First-principles data

r²SCAN run on Rh₂LaSiAs (I4mm, no. 107) finished: ρ × λ parallel to the c axis = 13.36 10⁻¹⁶ Ω m²
r²SCAN run on Cu₂AgMg₃ (P4/mmm, no. 123) finished: ρ × λ parallel to the c axis = 9.678 10⁻¹⁶ Ω m²
r²SCAN run on Sc3Pd2Au (P4/mmm), on the lattice of Sc3Pd2Ni finished: ρ × λ parallel to the c axis = 9.043 10⁻¹⁶ Ω m²
GGA-PBEsol run on Pt₃PdHf₂ (P4mm, no. 99), on the lattice of Hf2PdAu3 finished: ρ × λ parallel to the c axis = 18.51 10⁻¹⁶ Ω m²
r²SCAN run on CuWTi (P4/nmm, no. 129) finished: ρ × λ parallel to the c axis = 18.71 10⁻¹⁶ Ω m²
GGA-PBEsol run on Cu₃Pd₂Ba (P6/mmm, no. 191), on the lattice of BaNi2Cu3 finished: ρ × λ parallel to the c axis = 16.59 10⁻¹⁶ Ω m²
r2SCAN+D3(BJ)-ATM run on InCu₂ (R3m, no. 160), on the lattice of Ag2In finished: ρ × λ parallel to the c axis = 10.25 10⁻¹⁶ Ω m²
GGA-PBEsol run on ZnGeSb (P-3m1) finished: ρ × λ parallel to the c axis = 66.94 10⁻¹⁶ Ω m²
GGA-PBEsol run on PtCuSrGe₂ (I-4m2, no. 119) finished: ρ × λ parallel to the c axis = 12.69 10⁻¹⁶ Ω m²
r²SCAN run on Au₃PdHf₂ (P4mm, no. 99) finished: ρ × λ parallel to the c axis = 192.7 10⁻¹⁶ Ω m²
r²SCAN run on V₂Ta₂CN (P3m1, no. 156) finished: ρ × λ parallel to the c axis = 12.10 10⁻¹⁶ Ω m²
GGA-PBEsol run on MgSc3Ru2 (P4/mmm) finished: ρ × λ parallel to the c axis = 11.34 10⁻¹⁶ Ω m²
GGA-PBEsol run on AlIrZr (P6₃/mmc, no. 194) finished: ρ × λ parallel to the c axis = 10.27 10⁻¹⁶ Ω m²
r²SCAN run on LiIr₃ (P4/mmm, no. 123), on the lattice of Ir3Zn finished: ρ × λ parallel to the c axis = 9.442 10⁻¹⁶ Ω m²
GGA-PBEsol run on TiNbAs (P4/nmm), on the lattice of ScNbAs finished: ρ × λ parallel to the c axis = 22.07 10⁻¹⁶ Ω m²
GGA-PBEsol run on Ca2AuB (R3m) (remark: doubtful) finished: ρ × λ parallel to the c axis = 31.17 10⁻¹⁶ Ω m²